compound & space group & method & remark & energy of mixing ΔE$_{mix}$ (reference states: HfZr$_{3}$O$_{8}$ and MoZr$_{3}$O$_{8}$, both in space group C222) [meV/atom] \\
\hline
HfMoZr$_{6}$O$_{16}$ & I222 & DFT-r2SCAN & doubtful: the run may have ended in a false, metastable or unconverged electronic or spin state & 3.078 \\